amorphous InGaZnO4 (cooled at 3 K/ps), Ga atom (bonded to 5 O; 3.67 Å from the defect) at an O vacancy holding one H (charge +1; as H on metal; the missing O was bonded to 2 Ga and 2 Zn; nearest metals Zn at 1.6 Å, Zn at 2.2 Å, Ga at 2.3 Å, Ga at 2.6 Å and Ga at 3.5 Å) by r²SCAN (remark: not checked against measurements; a learned potential made the glass; without the cell's charged background, about 0.2 eV higher per unit of positive charge; with the core hole its sign may differ) => Ga 1s binding energy shift without final-state effects, relative to the Ga average in the defect-free film 0.20 eV, Ga 1s binding energy shift in the initial-state approximation, relative to the same atom without the defect 0.22 eV